tetragonal Co₅Mn₂Ti [I4/mmm, no. 139] / DFT-r2SCAN / C11 295 GPa / C12 47.6 GPa / C13 99.5 GPa / C33 237 GPa / C44 119 GPa / C66 63.8 GPa